Q: What does r2SCAN+rVV10 give for Sb4Te2Se (R-3m)?
A: The ε_2^inter(0.5 eV) is 19, the ε_2^inter(0.75 eV) is 19, the ε_2^inter(1 eV) is 21, the ε_2^inter(1.25 eV) is 25, the ε_2^inter(1.5 eV) is 38 and the ε_2^inter(2 eV) is 44.

Measurements on LaMg3 (Fm-3m) find a formation enthalpy of -12.9 kcal/mol, or -0.14 eV/atom (298 K).
Task: estimate the r2SCAN result for LaMg3 (P63/mmc).
Answer: E_f -0.09 eV/atom

Task: estimate the r2SCAN result for Zr4Bi2AsP (P-3m1).
Answer: reflectance at a wavelength of 450 nm 50 %, reflectance at a wavelength of 550 nm 47 %, reflectance at a wavelength of 633 nm 47 % and reflectance at a wavelength of 650 nm 47 %

Task: estimate the r2SCAN+rVV10 result for Ag2ZnI3Br (Pmn2_1).
Answer: V/N 33.1 Å³ per atom